diamond cubic Si (Fd-3m), Pt on Si's site next to interstitial F, in its lowest form at each charge | HSE | relaxation volume at charge -1, Fermi level at the top of the valence band: 5.9 Å³ | relaxation volume in charge state -1 with the Fermi level at the conduction band minimum: 8.7 Å³ | biaxial strain coefficient of the defect formation energy ((001) plane, tensile positive), lowest value over all orientations, charge state -1, Fermi energy at the valence-band edge: -114 meV/% | maximum dE_f/dε over defect orientations for biaxial tensile strain in the (001) plane, q = -1, EF at the VBM: 93 meV/% | rate of change of the formation energy with uniaxial-stress tensile strain along [110], q = -1, Fermi energy at the valence band edge, lowest value over orientations: -112 meV/% | max ∂E_form/∂ε for [110] uniaxial stress, tension positive, maximum taken over orientations, charge state q = -1, εF = VBM: 109 meV/%
CaF2 (Fm-3m), La on Ca's site next to La on Ca's site, in its lowest form at each charge | HSE (remark: the pair may not be bound; not checked against measurements) | relaxation volume at charge +2, Fermi level at the top of the valence band: 23.4 Å³ | relaxation volume in charge state +2 with the Fermi level at the conduction band minimum: 47.7 Å³ | biaxial strain coefficient of the defect formation energy ((001) plane, tensile positive), lowest value over all orientations, charge state +2, Fermi energy at the valence-band edge: -183 meV/% | maximum dE_f/dε over defect orientations for biaxial tensile strain in the (001) plane, q = +2, EF at the VBM: -178 meV/% | rate of change of the formation energy with uniaxial-stress tensile strain along [110], q = +2, Fermi energy at the valence band edge, lowest value over orientations: -49 meV/% | max ∂E_form/∂ε for [110] uniaxial stress, tension positive, maximum taken over orientations, charge state q = +2, εF = VBM: -46 meV/%
alpha-Al2O3 (R-3c), C on Al's site next to Ca on Al's site, in its lowest form at each charge | r²SCAN (remark: not checked against measurements) | relaxation volume at charge -2, Fermi level at the top of the valence band: 16.7 Å³ | relaxation volume in charge state -2 with the Fermi level at the conduction band minimum: 0.8 Å³ | change in formation energy per unit tensile biaxial strain in the (001) plane for charge state -2 with the Fermi level at the valence band maximum: -698 meV/% | rate of change of the formation energy with uniaxial-stress tensile strain along [100], q = -2, Fermi energy at the valence band edge, lowest value over orientations: -347 meV/% | max ∂E_form/∂ε for [100] uniaxial stress, tension positive, maximum taken over orientations, charge state q = -2, εF = VBM: -173 meV/%
tetragonal GeO₂, Ga(Ge)-Hᵢ, lowest-energy configuration for each charge state | DD-r²SCAN (remark: not checked against measurements) | relaxation volume of the defect with charge 0: 5.0 Å³ | rate of change of formation energy with (001) in-plane biaxial tensile strain at charge 0: -118 meV/% | minimum ∂E_form/∂ε over orientations, uniaxial tension along [100] with lateral relaxation, charge state 0: -68 meV/% | highest slope of formation energy vs. tensile strain among defect orientations, uniaxial stress along [100], charge 0: 6 meV/%
3C-CSi (F4̄3m), Al(Si)-C(Si), lowest-energy configuration for each charge state | DD-r²SCAN (remark: not checked against measurements) | relaxation volume at charge +1, Fermi level at the top of the valence band: -2.7 Å³ | relaxation volume in charge state +1 with the Fermi level at the conduction band minimum: -3.0 Å³ | biaxial strain coefficient of the defect formation energy ((001) plane, tensile positive), lowest value over all orientations, charge state +1, Fermi energy at the valence-band edge: 47 meV/% | maximum dE_f/dε over defect orientations for biaxial tensile strain in the (001) plane, q = +1, EF at the VBM: 63 meV/% | rate of change of the formation energy with uniaxial-stress tensile strain along [110], q = +1, Fermi energy at the valence band edge, lowest value over orientations: -8 meV/% | max ∂E_form/∂ε for [110] uniaxial stress, tension positive, maximum taken over orientations, charge state q = +1, εF = VBM: 58 meV/%
MgO, Ga(Mg)-Na(Mg), lowest-energy configuration for each charge state | DD-r²SCAN (remark: not checked against measurements) | relaxation volume of the defect with charge 0: 3.0 Å³ | lower bound over defect orientations of the formation energy change per unit tensile biaxial strain in the (001) plane, defect charge 0: -50 meV/% | maximum dE_f/dε over defect orientations for biaxial tensile strain in the (001) plane, charge state 0: -41 meV/% | minimum ∂E_form/∂ε over orientations, uniaxial tension along [110] with lateral relaxation, charge state 0: -27 meV/% | highest slope of formation energy vs. tensile strain among defect orientations, uniaxial stress along [110], charge 0: -12 meV/%
rock-salt ZrN (Fm-3m), Ni on Zr's site | RPBE (remark: not checked against measurements) | relaxation volume: -0.4 Å³ | slope of the defect formation energy versus biaxial strain in the (001) plane (tensile positive): 10 meV/% | dE_f/dε (uniaxial stress ∥ [100], tensile ε > 0): 4 meV/%
hafnon (HfO₄Si), Beᵢ, in the lowest-lying minimum on its diffusion path | GGA-PBEsol (remark: not checked against measurements) | relaxation volume at charge +2, Fermi level at the top of the valence band: 3.9 Å³ | relaxation volume in charge state +2 with the Fermi level at the conduction band minimum: 11.2 Å³
α-quartz O₂Si, Ge(Si)-v(Si), lowest-energy configuration for each charge state | HSE (remark: depends on the cell's size; not checked against measurements) | relaxation volume at charge -1, Fermi level at the top of the valence band: -61.0 Å³ | relaxation volume in charge state -1 with the Fermi level at the conduction band minimum: -77.8 Å³
ordered Hf₀.₅Zr₀.₅O₂ (Pc), Sr(Hf)-Ti(Hf), chemically ordered alloy, most stable configuration at every charge state | DD-r²SCAN (remark: the pair may not be bound; not checked against measurements) | relaxation volume at charge -3, Fermi level at the top of the valence band: 15.8 Å³ | relaxation volume in charge state -3 with the Fermi level at the conduction band minimum: 9.3 Å³
cubic Au (Fm3̄m), Nᵢ, energetically preferred site, N with 4 neighboring Au | r²SCAN (remark: rough, from a coarse k-mesh) | relaxation volume: 12.4 Å³
CuAu-type In₀.₅Ga₀.₅As, Sᵢ, alloy with ordered site occupancies, in the most stable geometry found along its diffusion pathway | GGA-PBEsol (remark: a rival form or path lies close; not checked against measurements) | relaxation volume of the defect with charge 0: 20.3 Å³
AsGa, Si(As)-v(Ga), lowest-energy configuration for each charge state | HSE | relaxation volume at charge -2, Fermi level at the top of the valence band: -13.6 Å³ | relaxation volume in charge state -2 with the Fermi level at the conduction band minimum: -51.1 Å³ | change in formation energy per unit tensile biaxial strain in the (001) plane for charge state -2 with the Fermi level at the valence band maximum: 71 meV/% | rate of change of the formation energy with uniaxial-stress tensile strain along [110], q = -2, Fermi energy at the valence band edge, lowest value over orientations: -1 meV/% | max ∂E_form/∂ε for [110] uniaxial stress, tension positive, maximum taken over orientations, charge state q = -2, εF = VBM: 70 meV/%
ferroelectric orthorhombic HfO₂, Mg(Hf)-Ti(Hf), lowest-energy configuration for each charge state | r²SCAN (remark: not checked against measurements) | relaxation volume at charge -2, Fermi level at the top of the valence band: -1.2 Å³ | relaxation volume in charge state -2 with the Fermi level at the conduction band minimum: -4.7 Å³ | change in formation energy per unit tensile biaxial strain in the (001) plane for charge state -2 with the Fermi level at the valence band maximum: 55 meV/% | ∂E_form/∂ε for [100] uniaxial loading with free lateral relaxation, tensile strain positive, charge -2, Fermi energy at the VBM: 38 meV/%
zircon-type O₄SiZr, Alᵢ, in the lowest-lying minimum on its diffusion path | GGA-PBEsol (remark: not checked against measurements) | relaxation volume at charge +3, Fermi level at the top of the valence band: 8.7 Å³ | relaxation volume in charge state +3 with the Fermi level at the conduction band minimum: 21.1 Å³
AlN, Sc(Al)-Hᵢ, lowest-energy configuration for each charge state | r²SCAN (remark: not checked against measurements) | relaxation volume at charge +1, Fermi level at the top of the valence band: 9.0 Å³ | relaxation volume in charge state +1 with the Fermi level at the conduction band minimum: 15.8 Å³ | change in formation energy per unit tensile biaxial strain in the (001) plane for charge state +1 with the Fermi level at the valence band maximum: -113 meV/% | rate of change of the formation energy with uniaxial-stress tensile strain along [100], q = +1, Fermi energy at the valence band edge, lowest value over orientations: -48 meV/% | max ∂E_form/∂ε for [100] uniaxial stress, tension positive, maximum taken over orientations, charge state q = +1, εF = VBM: -37 meV/%
hexagonal B₂Ta (P6/mmm), interstitial C (Cᵢ) diffusion, highest-energy transition state of (001) in-plane migration, C neighboring 2 B | r²SCAN (remark: the real crystal is probably full of vacancies, unlike this ideal one; rough, from a coarse k-mesh) | relaxation volume: 13.9 Å³
InP, Ni(In), lowest-energy configuration for each charge state | HSE | relaxation volume at charge -1, Fermi level at the top of the valence band: -15.5 Å³ | relaxation volume in charge state -1 with the Fermi level at the conduction band minimum: -29.7 Å³ | change in formation energy per unit tensile biaxial strain in the (001) plane for charge state -1 with the Fermi level at the valence band maximum: 62 meV/% | rate of change of the formation energy with uniaxial-stress tensile strain along [110], q = -1, Fermi energy at the valence band edge, lowest value over orientations: 19 meV/% | max ∂E_form/∂ε for [110] uniaxial stress, tension positive, maximum taken over orientations, charge state q = -1, εF = VBM: 43 meV/%
GaN, Ir(Ga), lowest-energy configuration for each charge state | HSE (remark: not checked against measurements) | relaxation volume of the defect with charge 0: 4.6 Å³ | rate of change of formation energy with (001) in-plane biaxial tensile strain at charge 0: -155 meV/% | minimum ∂E_form/∂ε over orientations, uniaxial tension along [100] with lateral relaxation, charge state 0: -66 meV/% | highest slope of formation energy vs. tensile strain among defect orientations, uniaxial stress along [100], charge 0: -46 meV/%
cubic diamond (C), Al(C)-Al(C), lowest-energy configuration for each charge state | DD-r²SCAN | relaxation volume at charge +1, Fermi level at the top of the valence band: 16.0 Å³ | relaxation volume in charge state +1 with the Fermi level at the conduction band minimum: 16.8 Å³ | biaxial strain coefficient of the defect formation energy ((001) plane, tensile positive), lowest value over all orientations, charge state +1, Fermi energy at the valence-band edge: -881 meV/% | maximum dE_f/dε over defect orientations for biaxial tensile strain in the (001) plane, q = +1, EF at the VBM: -810 meV/% | rate of change of the formation energy with uniaxial-stress tensile strain along [110], q = +1, Fermi energy at the valence band edge, lowest value over orientations: -585 meV/% | max ∂E_form/∂ε for [110] uniaxial stress, tension positive, maximum taken over orientations, charge state q = +1, εF = VBM: -286 meV/%
rhombohedral perovskite AlLaO₃, Mn(Al), lowest-energy configuration for each charge state | HSE (remark: rough, as the host's stress is far from linear; not checked against measurements) | relaxation volume at charge +1, Fermi level at the top of the valence band: 0.9 Å³ | relaxation volume in charge state +1 with the Fermi level at the conduction band minimum: -0.6 Å³
beta-Ga₂O₃, Ca(Ga)-Cl(O), lowest-energy configuration for each charge state | r²SCAN (remark: not checked against measurements) | relaxation volume at charge +2, Fermi level at the top of the valence band: 19.1 Å³ | relaxation volume in charge state +2 with the Fermi level at the conduction band minimum: 33.6 Å³
hexagonal Co (P6₃/mmc), interstitial He (Heᵢ) diffusion, FM, at the highest saddle point for 3D diffusion, He coordinated by 3 Co | RPBE (remark: rough, from a coarse k-mesh) | relaxation volume: 8.6 Å³
SeZn, P(Se), lowest-energy configuration for each charge state | DD-r²SCAN (remark: not checked against measurements) | relaxation volume of the defect with charge 0: -3.6 Å³ | rate of change of formation energy with (001) in-plane biaxial tensile strain at charge 0: 12 meV/% | minimum ∂E_form/∂ε over orientations, uniaxial tension along [110] with lateral relaxation, charge state 0: -8 meV/% | highest slope of formation energy vs. tensile strain among defect orientations, uniaxial stress along [110], charge 0: 20 meV/%